Computed values

[DFT-r2SCAN] ScUO4 [C2/c]: ρ_calc = 7.87 g cm⁻³, energy of cohesion = 7.14 eV per atom
[r²SCAN+rVV10] ThCr2Si2-type TlCo2Se2: ρ_calc = 7.84 g cm⁻³, formation energy with respect to competing phases = 48 meV/atom, energy of cohesion = 3.81 eV per atom, DOS at E_F = 0.48 per eV per atom
[DFT-PBE] MgNi2Sb [Fm-3m]: ρ_calc = 7.40 g cm⁻³, formation energy with respect to competing phases = 78 meV/atom, energy of cohesion = 3.65 eV per atom, DOS at E_F = 0.45 per eV per atom
[DFT-r2SCAN] RhAsTe [Pmn21]: ρ_calc = 8.20 g cm⁻³, formation energy with respect to competing phases = 25 meV/atom, energy of cohesion = 4.06 eV per atom, DOS at E_F = 0.08 per eV per atom; vs experiment: RhAsTe (pyrite-type derivative): density = 8.66 g/cm³ (298 K, X-ray density)